Calculated properties

We ran HSE on 2H-ScCuO2(11-20) (4.9 Å thick) and found that its computed band-gap energy is 3.2 eV. In the lab, bulk ScCuO2 (phase not stated) shows a band gap of 3.5 eV.